Computed values

GGA-PBE predicts that tetragonal CuNiIr2 [I4/mmm] (remark: without LO-TO splitting) has a highest zone-center phonon frequency of 247 cm-1. EAM (force field) predicts that trigonal CuNiCo [P3m1] has a bulk modulus of 155 GPa. PW91 predicts that tetragonal ordered Na0.5Li0.5Au [P4/mmm] (at 2 GPa) has a density of states within about 0.2 eV of the Fermi level of 0.270 states/eV per atom. r2SCAN+D4 predicts that hexagonal Al4Ag [P-6m2] (-1% biaxial strain in the (11-20) plane) has a density of states within about 0.2 eV of the Fermi level of 0.348 states/eV per atom. GGA-PBE gives monoclinic PdIrTi2Si4 [Pm] (-3% biaxial strain in the (001) plane) a density of states within about 0.2 eV of the Fermi level of 0.614 states/eV per atom, an energy relative to the unstrained cell of 8.569 meV/atom and a mean in-plane stress, positive in tension of -2.862 GPa. r2SCAN+D3(BJ)-ATM predicts that InOH [Fddd] has a hole mass (harmonic mean over directions) of 0.662 m_e. GGA-PBEsol predicts that monoclinic PdTi2ZrSi4 [Pm] (-1.5% uniaxial strain along [010]) has a longest distance from Ti to its first shell of neighbours of 2.844 Å and a mean transverse strain of 0.627 %. EAM (force field) predicts that orthorhombic Al2CuAg2 [Immm] (+1% biaxial strain in the (001) plane) (remark: doubtful: it relaxed to a cell whose proportions differ from the given one's by over 8%) has an energy relative to the unstrained cell of 1.744 meV/atom and a mean in-plane stress, positive in tension of 1.741 GPa.